DFT results

* non-crystalline In–Ga–Zn oxide with [In]:[Ga]:[Zn] = 4:2:3, O atom (bonded to 3 In and 1 Zn; 3.55 Å from the defect) at an O vacancy holding two H (charge +2; as one H on metal and a hydroxyl; the missing O was bonded to 2 In and 2 Ga; nearest metals Ga at 1.8 Å, Ga at 2.2 Å, In at 2.4 Å, In at 2.5 Å and Zn at 3.5 Å): LAK on r2SCAN geometries (remark: such values missed their lab check; a learned potential made the glass) nuclear quadrupole coupling constant C_Q of ¹⁷O -1.52 MHz